Simulation summary

| crystal | case | method | remark | Ni 2p3/2 binding energy shift relative to the substrate peak [eV] |
|---|---|---|---|---|
| bare NiSi(010), in the setting Pnma, whose b is the shortest axis | surface Ni atom (bonded to H and 5 Si, and to Si of the adsorbate; 0.2 Å above the adsorbate-free surface's top heavy atom) beside intact adsorbed SiH2(NMe2)2, coverage 0.89 per nm² | RPBE ΔSCF on r²SCAN+rVV10 geometries | its lab check passed, but had no case like this; the thin slab distorts; the surface is metastable, as it has a lower form | -0.48 |